Computed values

We ran r2SCAN+rVV10 on a (010)-oriented Ba3O surface (Cmme, No. 67) (terminated by Ba over O and, on the other side, terminated by Ba over Ba and O) and found that its mean surface energy is 0.29 J/m² and its mean tensile surface stress averaged over directions is 0.2 N/m.
When a (100)-oriented Y5Mg4Pd surface (P4/mmm, No. 123) (terminated by 5 Y over Mg4Pd and, on the other side, terminated by Mg4Pd over 5 Y) is calculated with r²SCAN, the mean surface energy is 1.10 J/m² and the mean tensile surface stress averaged over directions is 1.3 N/m.
When the (10-11) surface of Ru5Pt (P-62m) (ending in Ru over Ru, Ru and Pt and, on the other side, ending in Ru over Ru and Pt) is calculated with r²SCAN, the mean surface energy is 3.24 J/m² and the mean tensile surface stress averaged over directions is 3.6 N/m.
When a (100)-oriented Pb5Zr2Ti3O15 surface (Pmm2, No. 25) (terminated by Zr2Ti3O10 over Pb5O5 and, on the other side, terminated by Pb5O5 over Zr2Ti3O10) is calculated with r²SCAN, the mean surface energy is 0.79 J/m² and the mean tensile surface stress averaged over directions is 1.7 N/m.
We ran r²SCAN on a (11-23)-oriented CaAu3Al7 surface (R-3c, No. 167) (terminated by Ca over Al and, on the other side, terminated by Al over Al and 2 Al) and found that its mean surface energy is 1.14 J/m² and its mean tensile surface stress averaged over directions is 1.0 N/m.
We ran r²SCAN on a (20-1)-oriented Y2Mn2Si2C surface (C2/m, No. 12) (terminated by C over Y and, on the other side, terminated by Y over Mn) and found that its mean surface energy is 2.01 J/m² and its mean tensile surface stress averaged over directions is 0.4 N/m.
When the (130) surface of Ca2YAu3 (Cmmm) (ending in Au over Au and Ca2Y and, on the other side, ending in Au over Ca2Y) is calculated with r²SCAN, the mean surface energy is 1.00 J/m² and the mean tensile surface stress averaged over directions is 0.1 N/m.
When the (10-11) surface of Sn2TeSe (R3m) (ending in Sn over Se and, on the other side, ending in Sn over Te) is calculated with r2SCAN+rVV10, the mean surface energy is 0.46 J/m² and the mean tensile surface stress averaged over directions is 0.6 N/m.
We ran r²SCAN on the (101) surface of Sr2Pd (Pnma) (ending in Sr over Pd and, on the other side, ending in Sr over SrPd) and found that its mean surface energy is 0.40 J/m² and its mean tensile surface stress averaged over directions is 1.0 N/m.
We ran r²SCAN on a (001)-oriented MgPt7Ge2 surface (I4/mmm, No. 139) (terminated by a half-occupied layer of Ge over 2 Pt) and found that its mean surface energy is 1.40 J/m² and its mean tensile surface stress averaged over directions is 2.8 N/m.
We ran r²SCAN on the (101) surface of EuIrSi3 (I4mm) (ending in half a plane of Eu over Si) and found that its mean surface energy is 1.43 J/m² and its mean tensile surface stress averaged over directions is 1.8 N/m.
When the (100) surface of A15 Nb3Si (Pm-3n) (ending in Nb over Nb2Si and, on the other side, ending in Nb2Si over Nb) is calculated with r²SCAN, the mean surface energy is 2.28 J/m² and the mean tensile surface stress averaged over directions is 2.5 N/m.
When a (001)-oriented Sr2IrSi3 surface (Fmmm, No. 69) (terminated by 2 Sr over 2 Si and, on the other side, terminated by 2 Si over IrSi) is calculated with r²SCAN, the mean surface energy is 1.21 J/m² and the mean tensile surface stress averaged over directions is -0.4 N/m.
When a (103)-oriented Y3Co4B4N3 surface (I4/mmm, No. 139) (terminated by Y over Y and Co and, on the other side, terminated by Y over Co) is calculated with r²SCAN, the mean surface energy is 2.84 J/m² and the mean tensile surface stress averaged over directions is 1.9 N/m.
When a (20-1)-oriented WN surface (Cm, No. 8) (terminated by N over N and W and, on the other side, terminated by W over W and N) is calculated with r²SCAN, the mean surface energy is 3.04 J/m² and the mean tensile surface stress averaged over directions is 0.9 N/m.
We ran r²SCAN on a (0001)-oriented CaLa5In3 surface (P-62m, No. 189) (terminated by 2 La over La3In3 and, on the other side, terminated by Ca over La3In3) and found that its mean surface energy is 0.85 J/m² and its mean tensile surface stress averaged over directions is 0.6 N/m.